ωB97M-V//r2SCAN+rVV10 gives bis(ethylcyclopentadienyl)ruthenium adsorbed on a full inhibitor layer of methanesulfonic acid (bound by MeSO3H + OH* → CH3SO3* + H2O; 3.4 per nm²) on amorphous SiO₂ surface bearing 4.1 OH groups per nm² (1.45 nm² periodic slab model) (remark: not checked against measurements; one patch of a glass that a learned potential made; the slab has a lower form) an adsorption energy for molecular (undissociated) adsorption, negative if favorable of -0.87 eV.